Calculated properties

PET-OMat-S (machine-learned potential) gives Zr3Ti3Ge2Si (space group P-62m) (remark: without LO-TO splitting) a highest-frequency Γ mode without LO–TO splitting of 429 cm-1. PBEsol gives Fe₅TaTi₄ (space group P4/mmm, tetragonal) (remark: without LO-TO splitting) a highest-frequency Γ mode without LO–TO splitting of 377 cm-1. PBEsol gives C₃PZr₄ (space group R3̄m, rhombohedral) (remark: without LO-TO splitting) a highest-frequency Γ mode without LO–TO splitting of 616 cm-1. Stillinger-Weber (force field) predicts that CdS₃SeZn₃ (space group Cm, monoclinic) (remark: without LO-TO splitting) has a highest-frequency Γ mode without LO–TO splitting of 449 cm-1. PBEsol gives Rb2AgRhCl6 (space group Fm-3m) (remark: without LO-TO splitting) a highest-frequency Γ mode without LO–TO splitting of 319 cm-1. PBEsol gives Mo₃Nb₅ (space group P4/mmm, tetragonal) (remark: without LO-TO splitting) a highest-frequency Γ mode without LO–TO splitting of 257 cm-1. MACE-MPA-0+D3(BJ) (machine-learned potential) gives Br₆CoCs₂Sc (space group P3̄m1, trigonal) (remark: without LO-TO splitting) a highest-frequency Γ mode without LO–TO splitting of 231 cm-1. PET-MAD-S 1.6 (machine-learned potential) gives Ge₂Nb₂Ti (space group P4/mbm, tetragonal) (remark: without LO-TO splitting) a highest-frequency Γ mode without LO–TO splitting of 308 cm-1. SevenNet-l3i5 (machine-learned potential) predicts that CoCuLa₂O₆ (space group R3̄, rhombohedral) (remark: without LO-TO splitting) has a highest-frequency Γ mode without LO–TO splitting of 480 cm-1. MEAM (force field) predicts that Fe₄MnNi (space group Amm2, orthorhombic) (remark: without LO-TO splitting) has a highest-frequency Γ mode without LO–TO splitting of 286 cm-1. PET-OMat-S (machine-learned potential) predicts that GaNiSc₂ (space group P4/mmm, tetragonal) (remark: without LO-TO splitting) has a highest-frequency Γ mode without LO–TO splitting of 248 cm-1. MEAM (force field) gives Cr₄Fe₅ (space group I4/mmm, tetragonal) (remark: without LO-TO splitting) a highest-frequency Γ mode without LO–TO splitting of 284 cm-1. PET-MAD-S 1.6 (machine-learned potential) predicts that BaIn₄Sb₂ (space group C2/m, monoclinic) (remark: without LO-TO splitting) has a highest-frequency Γ mode without LO–TO splitting of 165 cm-1. PET-MAD-S 1.6 (machine-learned potential) predicts that CN₂Nb₂W (space group P6̄m2, hexagonal) (remark: without LO-TO splitting) has a highest-frequency Γ mode without LO–TO splitting of 723 cm-1. PET-OMat-S (machine-learned potential) predicts that Co₅NiRu (space group R3m, rhombohedral) (remark: without LO-TO splitting) has a highest-frequency Γ mode without LO–TO splitting of 265 cm-1. PBEsol predicts that PtRh₈ (space group I4/mmm, tetragonal) (remark: without LO-TO splitting) has a highest-frequency Γ mode without LO–TO splitting of 233 cm-1. PBEsol gives FeSc₆Se₂ (space group P6̄2m, hexagonal) (remark: without LO-TO splitting) a highest-frequency Γ mode without LO–TO splitting of 278 cm-1. MACE-MPA-0 (machine-learned potential) gives CoNi₃Pd₃ (space group R3m, rhombohedral) (remark: without LO-TO splitting) a highest-frequency Γ mode without LO–TO splitting of 258 cm-1. SevenNet-0 (machine-learned potential) predicts that Ag₂GeHgS₂Te₂ (space group Fmm2, orthorhombic) (remark: doubtful: it relaxed to a cell whose proportions differ from the given one's by over 8%; without LO-TO splitting) has a highest-frequency Γ mode without LO–TO splitting of 309 cm-1. PET-OMat-S (machine-learned potential) gives CdSe₅Sn₄ (space group I4/mmm, tetragonal) (remark: without LO-TO splitting) a highest-frequency Γ mode without LO–TO splitting of 152 cm-1. PBEsol predicts that Pd8Cu2In (space group C2/m) (remark: without LO-TO splitting) has a highest-frequency Γ mode without LO–TO splitting of 216 cm-1. PET-OMat-S (machine-learned potential) gives Cr2Pd6Ni (space group Fmmm) (remark: not the ground state; without LO-TO splitting) a highest-frequency Γ mode without LO–TO splitting of 250 cm-1. PET-OMat-S (machine-learned potential) predicts that Nb₂Si₆Ti (space group C222, orthorhombic) (remark: without LO-TO splitting) has a highest-frequency Γ mode without LO–TO splitting of 390 cm-1. PBEsol predicts that MoPdTiZr (space group F4̄3m, cubic) (remark: without LO-TO splitting) has a highest-frequency Γ mode without LO–TO splitting of 235 cm-1. PET-OMat-S (machine-learned potential) predicts that C₄NbSi₂W (space group P3m1, trigonal) (remark: without LO-TO splitting) has a highest-frequency Γ mode without LO–TO splitting of 772 cm-1. Stillinger-Weber (force field) gives HgZn3S3Se (space group R3m) (remark: without LO-TO splitting) a highest-frequency Γ mode without LO–TO splitting of 456 cm-1. PET-OMAD-S (machine-learned potential) predicts that Sn₇Ti₁₀ (space group P3̄1m, trigonal) (remark: without LO-TO splitting) has a highest-frequency Γ mode without LO–TO splitting of 297 cm-1. PBEsol gives P₂ScTi₂Zr (space group I4mm, tetragonal) (remark: without LO-TO splitting) a highest-frequency Γ mode without LO–TO splitting of 362 cm-1. PET-OMat-S+D3(BJ) (machine-learned potential) gives AgGa₂S₅Sb (space group P3m1, trigonal) (remark: without LO-TO splitting) a highest-frequency Γ mode without LO–TO splitting of 409 cm-1. PBEsol predicts that AsNSr₂Zn (space group P2₁/m, monoclinic) (remark: without LO-TO splitting) has a highest-frequency Γ mode without LO–TO splitting of 594 cm-1. PET-OMat-S (machine-learned potential) gives Mn₇Nb₆ (space group R3̄m, rhombohedral) (remark: without LO-TO splitting) a highest-frequency Γ mode without LO–TO splitting of 284 cm-1. PET-OMat-S (machine-learned potential) predicts that AgTe₂Zn (space group I4̄2d, tetragonal) (remark: without LO-TO splitting) has a highest-frequency Γ mode without LO–TO splitting of 165 cm-1.